Computed values

a mean-field microkinetic model on optB88-vdW//rev-vdW-DF2 (worse than guessing on published processes) gives thermal (plasma-free) ALD of Pt on Pt(111), Pt(CH2CHCH2)2 + O2 chemistry (doses: 10 Pa for 2 s then 100 Pa for 10 s, with 5 s purges) (remark: this model missed its lab check; the precursor already loosens a ligand as it lands; the model has no sink for the precursor's carbon, so any that stays limits growth; self-limited growth; growth that counts as self-limited may still rise with the dose) a net number of Pt atoms deposited per unit area per cycle at 300 °C of 20 atoms/nm².